At the r2SCAN+rVV10 with HSE06 band edges level, Mg vacancy in BaMgBiF (P4/nmm) (in the growth that favours it most) (remark: further charges may be stable) shows a formation energy at the VBM for charge state 0 of 1.89 eV. According to r2SCAN with HSE06 band edges, a native oxygen interstitial in AgMoO2(PO4) (P21/c) (in the growth that favours it most) has a formation energy at the VBM for charge state +2 of 0.32 eV and a formation energy at the VBM for charge state +1 of 0.96 eV. At the r2SCAN+rVV10 with HSE06 band edges level, arsenic at the selenium position in antifluorite sodium selenide (Fm-3m) (in the growth that favours it most) shows a formation energy at the VBM for charge state +3 of 0.87 eV and a formation energy at the VBM for charge state +2 of 0.46 eV. At the r2SCAN+rVV10 with HSE06 band edges level, Cr on Te's site in Tl2TeO3 (P21/c) (in the growth that favours it most) shows a formation energy at the VBM for charge state +1 of -0.19 eV. According to r2SCAN with HSE06 band edges, arsenic on the oxygen site in Ba3(BO3)As (P63/mmc) (in the growth that favours it most) has a formation energy at the VBM for charge state +2 of 1.32 eV. At the r2SCAN with HSE06 band edges level, an arsenic vacancy defect in FeAs4 (C2221) (site 8c at 0.22 0.48 0.7, in the growth that favours it most) shows a formation energy at the VBM for charge state -3 of 4.78 eV. At the r2SCAN with HSE06 band edges level, tantalum at the tungsten position in silver ditungstate (P-1) (site 2i at 0.23 0.79 0.05, in equilibrium with the phases into which the crystal would decompose) (remark: further charges may be stable) shows a formation energy at the VBM for charge state +1 of 2.10 eV, a formation energy at the VBM for charge state 0 of 1.32 eV and a formation energy at the VBM for charge state -1 of 1.99 eV. At the r2SCAN with HSE06 band edges level, Mn on Dy's site in Dy2OS2 (Pnma) (site 4c at 0.16 0.25 0.76, in the growth that favours it most) shows a formation energy at the VBM for charge state +1 of -0.04 eV and a formation energy at the VBM for charge state 0 of 0.91 eV. At the r2SCAN with HSE06 band edges level, strontium on the hafnium site in Sr7Hf(BO3)6 (R-3) (in the growth that favours it most) (remark: further charges may be stable) shows a formation energy at the VBM for charge state -1 of 3.86 eV and a formation energy at the VBM for charge state -2 of 5.94 eV. At the r2SCAN with HSE06 band edges level, lanthanum at the barium position in K7BaY2B15O30 (R32) (in the growth that favours it most) shows a formation energy at the VBM for charge state +1 of -3.64 eV and a formation energy at the VBM for charge state -1 of 7.97 eV. According to r2SCAN with HSE06 band edges, sulfur at the nitrogen position in Hf3O3N2 (Cm) (site 2a at 0.62 0 0.69, in the growth that favours it most) has a formation energy at the VBM for charge state +1 of -0.41 eV. At the r2SCAN with HSE06 band edges level, interstitial Ca in Ca2HfO4 (Pbam) (in the growth that favours it most) (remark: further charges may be stable) shows a formation energy at the VBM for charge state +1 of -0.04 eV. According to r2SCAN with HSE06 band edges, carbon at the nitrogen position in N-wollastonite (YSiO2N) (C2/c) (site 8f at 0.04 0.05 0.87, in the growth that favours it most) (remark: By its imaginary polar vibration the perfect crystal would distort at 0 K, and these numbers are for the undistorted form) has a formation energy at the VBM for charge state +3 of -2.10 eV. At the r2SCAN with HSE06 band edges level, a native calcium interstitial in CaP4O11 (Cmce) (in the growth that favours it most) (remark: further charges may be stable) shows a formation energy at the VBM for charge state +1 of -0.48 eV. According to r2SCAN with HSE06 band edges, barium on the magnesium site in barium magnesium carbonate (R-3c) (in the growth that favours it most) (remark: further charges may be stable) has a formation energy at the VBM for charge state +1 of 0.91 eV, a formation energy at the VBM for charge state 0 of 2.10 eV and a formation energy at the VBM for charge state -1 of 7.40 eV. At the r2SCAN+rVV10 with HSE06 band edges level, a native tellurium interstitial in Cd5TeS4 (I-4m2) (in the growth that favours it most) shows a formation energy at the VBM for charge state +1 of 1.67 eV and a formation energy at the VBM for charge state 0 of 1.85 eV.